Computed values

## amorphous In-Ga-Zn oxide (In:Ga:Zn = 2:2:1), O atom (bonded to 2 In, 1 Ga and 1 Zn; 3.01 Å from the defect) at interstitial H (charge -1; as H on metal; nearest metals In at 1.9 Å, In at 2.0 Å, Ga at 2.8 Å, Ga at 3.0 Å and In at 3.3 Å)
r2SCAN results
remark: not checked against measurements; a learned potential made the glass; usually not the lowest form at this charge; without the cell's charged background, about 0.2 eV higher per unit of positive charge; with the core hole its sign may differ
initial-state chemical shift of the O 1s binding energy from its mean in the defect-free film: -0.31 eV
O 1s BE shift (initial state only, same atom, defective minus pristine): 0.07 eV

## In-Ga-Zn oxide (amorphous, 4:2:3 metal atomic ratio), O atom (bonded to 2 In and 2 Zn; 3.76 Å from the defect) at interstitial H (charge -1; as a hydroxyl; nearest metals Zn at 2.3 Å, Ga at 2.3 Å, Zn at 2.6 Å, Zn at 2.7 Å and In at 2.7 Å)
r2SCAN results
remark: not checked against measurements; a learned potential made the glass; metals trap two of the electrons, and in HSE06 such forms are almost never as stable as charge +1; without the cell's charged background, about 0.2 eV higher per unit of positive charge; with the core hole its sign may differ
initial-state chemical shift of the O 1s binding energy from its mean in the defect-free film: 0.12 eV
O 1s BE shift (initial state only, same atom, defective minus pristine): -0.21 eV

## amorphous InGaZnO<sub>4</sub> cooled from the melt at 3 K/ps, O atom (bonded to 1 In, 1 Ga and 1 Zn; 3.38 Å from the defect) at interstitial H (charge +1; as a hydroxyl; nearest metals Zn at 2.5 Å, Zn at 2.6 Å, In at 2.7 Å, Zn at 2.9 Å and Zn at 3.0 Å)
r2SCAN results
remark: not checked against measurements; a learned potential made the glass; without the cell's charged background, about 0.2 eV higher per unit of positive charge; with the core hole its sign may differ
initial-state chemical shift of the O 1s binding energy from its mean in the defect-free film: 0.05 eV
O 1s BE shift (initial state only, same atom, defective minus pristine): 0.04 eV

## In-Ga-Zn oxide (amorphous, 2:1:3 metal atomic ratio), O atom (neighbours Zn at 1.94 Å (which has 4 O), In at 2.15 Å (5 O), Zn at 2.16 Å (5 O), In at 2.24 Å (5 O); 3.34 Å from the defect) at an O vacancy holding one H (charge +1; as H on metal; the missing O was bonded to 1 In and 2 Zn; nearest metals Zn at 2.0 Å, Zn at 2.2 Å, In at 2.5 Å, Zn at 3.0 Å and In at 3.1 Å)
r2SCAN results
remark: not checked against measurements; a learned potential made the glass; without the cell's charged background, about 0.2 eV higher per unit of positive charge; with the core hole its sign may differ
initial-state chemical shift of the O 1s binding energy from its mean in the defect-free film: -0.13 eV
O 1s BE shift (initial state only, same atom, defective minus pristine): -0.72 eV

## amorphous indium gallium oxide with an atomic In:Ga ratio of 3:1, O atom (bonded to 3 In; 3.06 Å from the defect) at an O vacancy (charge +2; the missing O was bonded to 4 In; nearest metals In at 2.0 Å, In at 2.2 Å, In at 2.3 Å, In at 3.0 Å and Ga at 3.2 Å)
r2SCAN results
remark: not checked against measurements; a learned potential made the glass; without the cell's charged background, about 0.2 eV higher per unit of positive charge; with the core hole its sign may differ
initial-state chemical shift of the O 1s binding energy from its mean in the defect-free film: 0.05 eV
O 1s BE shift (initial state only, same atom, defective minus pristine): 0.35 eV

## amorphous In-Ga-Zn oxide (In:Ga:Zn = 1:1:4), O atom (bonded to 3 In and 1 Zn; 2.29 Å from the defect) at interstitial H (charge +1; as a hydroxyl; nearest metals Zn at 2.3 Å, Zn at 2.5 Å, Zn at 2.5 Å, In at 2.6 Å and Ga at 2.7 Å)
r2SCAN results
remark: not checked against measurements; a learned potential made the glass; without the cell's charged background, about 0.2 eV higher per unit of positive charge; with the core hole its sign may differ
initial-state chemical shift of the O 1s binding energy from its mean in the defect-free film: -0.15 eV
O 1s BE shift (initial state only, same atom, defective minus pristine): -0.03 eV

## In-Ga-Zn oxide (amorphous, 1:3:6 metal atomic ratio), O atom (bonded to 1 In, 1 Ga and 2 Zn; 2.31 Å from the defect) at an O vacancy (charge +2; the missing O was bonded to 2 In, 1 Ga and 1 Zn; nearest metals In at 2.0 Å, Zn at 2.2 Å, Ga at 2.3 Å, In at 2.7 Å and Zn at 3.3 Å)
r2SCAN results
remark: not checked against measurements; a learned potential made the glass; includes a lasting rearrangement of the glass; without the cell's charged background, about 0.2 eV higher per unit of positive charge; with the core hole its sign may differ
initial-state chemical shift of the O 1s binding energy from its mean in the defect-free film: 0.05 eV
O 1s BE shift (initial state only, same atom, defective minus pristine): 0.61 eV

## amorphous indium zinc oxide with an atomic In:Zn ratio of 1:1, O atom (bonded to 2 In and 2 Zn; 2.87 Å from the defect) at an O vacancy holding one H (charge -1; as H on metal; the missing O was bonded to 1 In and 3 Zn; nearest metals Zn at 1.8 Å, Zn at 2.1 Å, In at 2.2 Å, Zn at 2.4 Å and Zn at 3.3 Å)
r2SCAN results
remark: not checked against measurements; a learned potential made the glass; it may ionize in a larger cell; metals trap two of the electrons, and in HSE06 such forms are almost never as stable as charge +1; without the cell's charged background, about 0.2 eV higher per unit of positive charge; with the core hole its sign may differ
initial-state chemical shift of the O 1s binding energy from its mean in the defect-free film: 0.38 eV
O 1s BE shift (initial state only, same atom, defective minus pristine): 0.15 eV

## In-Ga-Zn oxide (amorphous, 1:2:1 metal atomic ratio), O atom (bonded to 3 In and 1 Zn; 3.90 Å from the defect) at interstitial H (charge -1; as a hydroxyl; nearest metals In at 2.5 Å, In at 2.6 Å, In at 2.6 Å, Ga at 2.9 Å and In at 3.0 Å)
r2SCAN results
remark: not checked against measurements; a learned potential made the glass; it may ionize in a larger cell; metals trap two of the electrons, and in HSE06 such forms are almost never as stable as charge +1; includes a lasting rearrangement of the glass; without the cell's charged background, about 0.2 eV higher per unit of positive charge; with the core hole its sign may differ
initial-state chemical shift of the O 1s binding energy from its mean in the defect-free film: 0.62 eV
O 1s BE shift (initial state only, same atom, defective minus pristine): 0.40 eV

## In-Ga-Zn oxide (amorphous, 2:1:1 metal atomic ratio), O atom (bonded to 1 In, 1 Ga and 2 Zn; 2.70 Å from the defect) at interstitial H (charge -1; as a hydroxyl; nearest metals Ga at 2.3 Å, Ga at 2.4 Å, Zn at 2.6 Å, Zn at 2.6 Å and Zn at 2.6 Å)
r2SCAN results
remark: not checked against measurements; a learned potential made the glass; it may ionize in a larger cell; metals trap two of the electrons, and in HSE06 such forms are almost never as stable as charge +1; without the cell's charged background, about 0.2 eV higher per unit of positive charge; with the core hole its sign may differ
initial-state chemical shift of the O 1s binding energy from its mean in the defect-free film: -0.17 eV
O 1s BE shift (initial state only, same atom, defective minus pristine): -0.51 eV

## amorphous In-Zn oxide (In:Zn = 1:5), O atom (bonded to 1 In and 3 Zn; 3.27 Å from the defect) at an O vacancy (charge 0; the missing O was bonded to 4 Zn; nearest metals Zn at 1.4 Å, Zn at 1.7 Å, Zn at 2.1 Å, Zn at 2.5 Å and Zn at 3.6 Å)
r2SCAN results
remark: not checked against measurements; a learned potential made the glass; with the core hole its sign may differ
initial-state chemical shift of the O 1s binding energy from its mean in the defect-free film: 0.44 eV
O 1s BE shift (initial state only, same atom, defective minus pristine): 0.13 eV

## In-Ga-Zn oxide (amorphous, 3:1:1 metal atomic ratio), O atom (bonded to 2 In and 2 Zn; 2.77 Å from the defect) at interstitial H (charge -1; as H on metal; nearest metals Zn at 1.7 Å, In at 1.9 Å, In at 3.0 Å, In at 3.3 Å and Ga at 3.4 Å)
r2SCAN results
remark: not checked against measurements; a learned potential made the glass; usually not the lowest form at this charge; without the cell's charged background, about 0.2 eV higher per unit of positive charge; with the core hole its sign may differ
initial-state chemical shift of the O 1s binding energy from its mean in the defect-free film: 0.52 eV
O 1s BE shift (initial state only, same atom, defective minus pristine): 0.06 eV

## In-Ga-Zn oxide (amorphous, 3:1:2 metal atomic ratio), O atom (bonded to 3 In; 3.10 Å from the defect) at an O vacancy (charge +2; the missing O was bonded to 2 In, 1 Ga and 1 Zn; nearest metals In at 2.1 Å, In at 2.3 Å, Ga at 2.4 Å, Zn at 2.9 Å and Ga at 3.3 Å)
r2SCAN results
remark: not checked against measurements; a learned potential made the glass; includes a lasting rearrangement of the glass; without the cell's charged background, about 0.2 eV higher per unit of positive charge; with the core hole its sign may differ
initial-state chemical shift of the O 1s binding energy from its mean in the defect-free film: -0.86 eV
O 1s BE shift (initial state only, same atom, defective minus pristine): 0.02 eV

## amorphous gallium zinc oxide with an atomic Ga:Zn ratio of 2:1, O atom (bonded to 2 Ga and 1 Zn; 3.24 Å from the defect) at an O vacancy holding one H (charge -1; as H on metal; the missing O was bonded to 3 Ga; nearest metals Ga at 1.4 Å, Ga at 1.6 Å, Ga at 2.2 Å, Ga at 3.4 Å and Zn at 3.4 Å)
r2SCAN results
remark: not checked against measurements; a learned potential made the glass; metals trap two of the electrons, and in HSE06 such forms are almost never as stable as charge +1; without the cell's charged background, about 0.2 eV higher per unit of positive charge; with the core hole its sign may differ
initial-state chemical shift of the O 1s binding energy from its mean in the defect-free film: -0.23 eV
O 1s BE shift (initial state only, same atom, defective minus pristine): -0.23 eV

## In-Ga-Zn oxide (amorphous, 5:1:6 metal atomic ratio), O atom (bonded to 2 In and 2 Zn; 3.66 Å from the defect) at an O vacancy holding one H (charge +1; as H on metal; the missing O was bonded to 2 In and 2 Zn; nearest metals Zn at 2.0 Å, In at 2.3 Å, Zn at 2.4 Å, In at 2.5 Å and Zn at 2.9 Å)
r2SCAN results
remark: not checked against measurements; a learned potential made the glass; without the cell's charged background, about 0.2 eV higher per unit of positive charge; with the core hole its sign may differ
initial-state chemical shift of the O 1s binding energy from its mean in the defect-free film: 0.01 eV
O 1s BE shift (initial state only, same atom, defective minus pristine): 0.15 eV

## In-Ga-Zn oxide (amorphous, 2:1:2 metal atomic ratio), O atom (bonded to 2 In and 2 Zn; 3.07 Å from the defect) at an O vacancy (charge 0; the missing O was bonded to 2 In and 2 Zn; nearest metals Zn at 1.8 Å, In at 1.9 Å, Zn at 2.2 Å, In at 2.5 Å and In at 2.9 Å)
r2SCAN results
remark: not checked against measurements; a learned potential made the glass; it may ionize in a larger cell; with the core hole its sign may differ
initial-state chemical shift of the O 1s binding energy from its mean in the defect-free film: 0.35 eV
O 1s BE shift (initial state only, same atom, defective minus pristine): 0.23 eV

## In-Ga-Zn oxide (amorphous, 10:1:1 metal atomic ratio), O atom (bonded to 3 In and 1 Zn; 2.80 Å from the defect) at interstitial H (charge -1; as H on metal; nearest metals Zn at 1.8 Å, In at 2.0 Å, In at 2.1 Å, Zn at 3.2 Å and In at 3.3 Å)
r2SCAN results
remark: not checked against measurements; a learned potential made the glass; usually not the lowest form at this charge; without the cell's charged background, about 0.2 eV higher per unit of positive charge; with the core hole its sign may differ
initial-state chemical shift of the O 1s binding energy from its mean in the defect-free film: 0.04 eV
O 1s BE shift (initial state only, same atom, defective minus pristine): 0.10 eV

## amorphous indium gallium oxide with an atomic In:Ga ratio of 2:1, O atom (bonded to 3 In and 1 Ga; 2.02 Å from the defect) at interstitial H (charge -1; as a hydroxyl; nearest metals Ga at 2.3 Å, In at 2.6 Å, Ga at 2.7 Å, In at 3.0 Å and Ga at 3.5 Å)
r2SCAN results
remark: not checked against measurements; a learned potential made the glass; it may ionize in a larger cell; metals trap two of the electrons, and in HSE06 such forms are almost never as stable as charge +1; includes a lasting rearrangement of the glass; without the cell's charged background, about 0.2 eV higher per unit of positive charge; with the core hole its sign may differ
initial-state chemical shift of the O 1s binding energy from its mean in the defect-free film: 0.13 eV
O 1s BE shift (initial state only, same atom, defective minus pristine): -0.18 eV

## In-Ga-Zn oxide (amorphous, 1:1:2 metal atomic ratio), O atom (bonded to 2 In and 1 Ga; 3.02 Å from the defect) at interstitial H (charge -1; as a hydroxyl; nearest metals Zn at 2.5 Å, Zn at 2.6 Å, Ga at 2.9 Å, In at 3.4 Å and Ga at 3.5 Å)
r2SCAN results
remark: not checked against measurements; a learned potential made the glass; metals trap two of the electrons, and in HSE06 such forms are almost never as stable as charge +1; without the cell's charged background, about 0.2 eV higher per unit of positive charge; with the core hole its sign may differ
initial-state chemical shift of the O 1s binding energy from its mean in the defect-free film: 0.14 eV
O 1s BE shift (initial state only, same atom, defective minus pristine): -0.08 eV

## amorphous indium gallium oxide with an atomic In:Ga ratio of 1:1, O atom (bonded to 2 In and 1 Ga; 3.15 Å from the defect) at an O vacancy (charge +2; the missing O was bonded to 2 In and 1 Ga; nearest metals In at 2.1 Å, In at 2.4 Å, Ga at 2.6 Å, Ga at 3.6 Å and In at 3.7 Å)
r2SCAN results
remark: not checked against measurements; a learned potential made the glass; includes a lasting rearrangement of the glass; without the cell's charged background, about 0.2 eV higher per unit of positive charge; with the core hole its sign may differ
initial-state chemical shift of the O 1s binding energy from its mean in the defect-free film: -0.39 eV
O 1s BE shift (initial state only, same atom, defective minus pristine): -0.22 eV

## amorphous Ga-Zn oxide (Ga:Zn = 1:5), O atom (bonded to 4 Zn; 3.02 Å from the defect) at interstitial H (charge -1; as a hydroxyl; nearest metals Zn at 2.4 Å, Zn at 2.4 Å, Zn at 2.6 Å, Zn at 2.6 Å and Zn at 2.7 Å)
r2SCAN results
remark: not checked against measurements; a learned potential made the glass; metals trap two of the electrons, and in HSE06 such forms are almost never as stable as charge +1; includes a lasting rearrangement of the glass; without the cell's charged background, about 0.2 eV higher per unit of positive charge; with the core hole its sign may differ
initial-state chemical shift of the O 1s binding energy from its mean in the defect-free film: -0.28 eV
O 1s BE shift (initial state only, same atom, defective minus pristine): -0.15 eV

## amorphous gallium zinc oxide with an atomic Ga:Zn ratio of 5:1, O atom (of a hydroxyl; neighbours Ga at 1.86 Å (which has 4 O), Ga at 1.90 Å (5 O); H at 0.983 Å; 0.98 Å from the defect) at interstitial H (charge +1; as a hydroxyl; nearest metals Ga at 2.4 Å, Ga at 2.6 Å, Ga at 2.6 Å, Ga at 2.8 Å and Ga at 3.4 Å)
r2SCAN results
remark: not checked against measurements; a learned potential made the glass; includes a lasting rearrangement of the glass; without the cell's charged background, about 0.2 eV higher per unit of positive charge; with the core hole its sign may differ
initial-state chemical shift of the O 1s binding energy from its mean in the defect-free film: 0.61 eV
O 1s BE shift (initial state only, same atom, defective minus pristine): 0.57 eV

## In-Ga-Zn oxide (amorphous, 1:4:1 metal atomic ratio), O atom (bonded to 1 In and 3 Ga; to 1 In and 2 Ga without the defect; 2.70 Å from the defect) at an O vacancy (charge +2; the missing O was bonded to 1 In and 2 Ga; nearest metals Ga at 2.1 Å, Ga at 2.3 Å, Ga at 2.5 Å, In at 2.9 Å and Ga at 2.9 Å)
r2SCAN results
remark: not checked against measurements; a learned potential made the glass; without the cell's charged background, about 0.2 eV higher per unit of positive charge; with the core hole its sign may differ
initial-state chemical shift of the O 1s binding energy from its mean in the defect-free film: -0.04 eV
O 1s BE shift (initial state only, same atom, defective minus pristine): 0.32 eV

## amorphous In-Zn oxide (In:Zn = 1:3), O atom (bonded to 4 Zn; 2.64 Å from the defect) at an O vacancy (charge +2; the missing O was bonded to 1 In and 3 Zn; nearest metals Zn at 1.7 Å, In at 2.0 Å, Zn at 2.6 Å, Zn at 3.1 Å and Zn at 3.2 Å)
r2SCAN results
remark: not checked against measurements; a learned potential made the glass; without the cell's charged background, about 0.2 eV higher per unit of positive charge; with the core hole its sign may differ
initial-state chemical shift of the O 1s binding energy from its mean in the defect-free film: -0.12 eV
O 1s BE shift (initial state only, same atom, defective minus pristine): 0.02 eV